Zn-Pt-Ag compound Zn2PtAg (P4/mmm, #123); GGA-PBEsol (remark: doubtful); average electron speed at the Fermi level: 9.700 10⁵ m/s
rubidium lithium gallium sulfide (RbLiGa2S4) (I-4, #82); HSE; lowest ω_opt(Γ) (< 0 if imaginary): 62.25 cm-1
Ba3Ge2In3O14Sb (P321, #150); r²SCAN; volumetric mass density: 5.616 g/cm3; ⟨d_NN⟩: 1.983 Å; length of lattice vector a: 8.827 Å; unit-cell parameter c: 5.466 Å; mean bond length between the In site and its 4 nearest neighbours: 2.057 Å
Bi3Sb2Se (P-3m1, #164); BEEF-vdW; E_f: -0.03 eV atom⁻¹